Computed values

When Rb2W3O9(TeO3) (P31c, no. 159) is calculated with r²SCAN, the mean vibrational wavenumber of the Rb sublattice is 59 cm^-1, the mean vibrational wavenumber of the W sublattice is 193 cm^-1, the mean vibrational wavenumber of the Te sublattice is 194 cm^-1 and the mean vibrational wavenumber of the O sublattice is 453 cm^-1. When Gd3FeO6 (Cmc21, no. 36) is calculated with r²SCAN+U and HSE06, the static dielectric constant is 14.9. When heazlewoodite-type trinickel diselenide is calculated with r²SCAN (remark: without LO-TO splitting), the maximum zone-center phonon frequency (no LO-TO splitting) is 274 cm^-1. When AgBi2CuO2Se2 (P-4m2, no. 115) is calculated with HSE, the high-frequency dielectric constant is 10.4, the real part of the refractive index is 3.23, the birefringence is 0.176, the reflectivity below the band gap is 0.278 and the electronic part of the polarisability (αel) is 26.4 Å³ per formula unit. We ran r²SCAN+SOC on CaLa2Te4 (I-42d, no. 122) and found that its intrinsic thermopower at 600 K is 192 uV/K and its intrinsic thermopower at 900 K is 136 uV/K. When CdZnTeSe (Cc, no. 9) is calculated with r²SCAN+rVV10, the V/N is 28.1 Å^3/atom. When hole-type charge carriers in orthorhombic lanthanum borate is calculated with r²SCAN+SOC, the maximum power factor divided by relaxation time at 300 K is 21 ×10¹⁰ W/(m K² s), the maximum power factor divided by relaxation time at 600 K is 32 ×10¹⁰ W/(m K² s) and the maximum power factor divided by relaxation time at 900 K is 39 ×10¹⁰ W/(m K² s). We ran r²SCAN+rVV10 on r-boron nitride (at 300 K) and found that its phonon frequency at 50% of cumulative κ_lat (grain size 100 nm) is 445 cm^-1 and its phonon frequency at 90% of cumulative κ_lat (grain size 100 nm) is 780 cm^-1.